Simulation summary

We ran r2SCAN+rVV10 with HSE06 band edges on Mg$_{2}$Ge (110) (Fm$\bar{3}$m) on Sr$_{2}$Si (100) (Pnma) and found that its hole barrier from Mg$_{2}$Ge into Sr$_{2}$Si is -0.11 eV and its electron barrier from Sr$_{2}$Si into Mg$_{2}$Ge is -0.48 eV.
We ran r2SCAN+rVV10 with HSE06 band edges on C2/c GdNbO4(110) on R-3 TiNb3O6(11-20) (remark: 4f levels left out) and found that its hole barrier from GdNbO$_{4}$ into TiNb$_{3}$O$_{6}$ is -1.74 eV and its electron barrier from TiNb$_{3}$O$_{6}$ into GdNbO$_{4}$ is 2.10 eV.
We ran r2SCAN+rVV10 with HSE06 band edges on PbS (100) (Fm$\bar{3}$m) on InI (010) (Cmcm) and found that its hole barrier from PbS into InI is 0.08 eV.
When IrF$_{3}$ (10$\bar{1}$4) (R$\bar{3}$c) on GaAs (110) (F$\bar{4}$3m) is calculated with r2SCAN+rVV10 with HSE06 band edges, the hole barrier from IrF$_{3}$ into GaAs is -0.37 eV and the electron barrier from GaAs into IrF$_{3}$ is 1.56 eV.
We ran r2SCAN+rVV10 with HSE06 band edges on Fm-3m SrCl2(110) on Fm-3m K2PtCl6(110) and found that its hole barrier from SrCl$_{2}$ into K$_{2}$PtCl$_{6}$ is 0.97 eV and its electron barrier from K$_{2}$PtCl$_{6}$ into SrCl$_{2}$ is 4.69 eV.
We ran r2SCAN+rVV10 with HSE06 band edges on AlGaAs$_{2}$ (100) (P$\bar{4}$m2) [zincblende (110)] on ZnGa$_{2}$Te$_{4}$ (100) (I$\bar{4}$) and found that its hole barrier from AlGaAs$_{2}$ into ZnGa$_{2}$Te$_{4}$ is 0.03 eV and its electron barrier from ZnGa$_{2}$Te$_{4}$ into AlGaAs$_{2}$ is 0.24 eV.
We ran r2SCAN+rVV10 with HSE06 band edges on ZrSe$_{3}$ (001) (P2$_{1}$/m) on MgSe$_{2}$ (110) (Pa$\bar{3}$) and found that its hole barrier from ZrSe$_{3}$ into MgSe$_{2}$ is 0.17 eV and its electron barrier from MgSe$_{2}$ into ZrSe$_{3}$ is -1.55 eV.
We ran r2SCAN+rVV10 with dielectric-dependent hybrid r2SCAN band edges on ZnSnP$_{2}$ (100) (I$\bar{4}$2d) on Ga$_{2}$AsP (001) (P$\bar{4}$m2) [zincblende (100)], coincidence cell 4 (remark: not checked against measurements) and found that its hole barrier from ZnSnP$_{2}$ into Ga$_{2}$AsP is -0.13 eV and its electron barrier from Ga$_{2}$AsP into ZnSnP$_{2}$ is -0.19 eV.
When ZnSiAs$_{2}$ (100) (I$\bar{4}$2d) on Ge (100) (Fd$\bar{3}$m), coincidence cell 3 is calculated with r2SCAN+rVV10 (remark: this method missed its lab check), the hole barrier from ZnSiAs$_{2}$ into Ge is -0.36 eV and the electron barrier from Ge into ZnSiAs$_{2}$ is 0.60 eV.
We ran r2SCAN+rVV10 with HSE06 band edges on Sm$_{2}$O$_{2}$S (0001) (P$\bar{3}$m1) on Ga$_{2}$Te$_{5}$ (100) (I4/m) (remark: 4f levels left out) and found that its hole barrier from Sm$_{2}$O$_{2}$S into Ga$_{2}$Te$_{5}$ is 0.21 eV and its electron barrier from Ga$_{2}$Te$_{5}$ into Sm$_{2}$O$_{2}$S is 2.65 eV.
We ran r2SCAN+rVV10 with HSE06 band edges on Fm-3m TmN(100) on P42/mnm SnO2(100) (remark: 4f levels left out) and found that its hole barrier from TmN into SnO$_{2}$ is 3.16 eV and its electron barrier from SnO$_{2}$ into TmN is 1.24 eV.
We ran r2SCAN+rVV10 with HSE06 band edges on AlGaAs$_{2}$ (100) (P$\bar{4}$m2) [zincblende (110)] on AlP (110) (F$\bar{4}$3m) (remark: not checked against measurements) and found that its hole barrier from AlGaAs$_{2}$ into AlP is 0.96 eV and its electron barrier from AlP into AlGaAs$_{2}$ is 0.44 eV.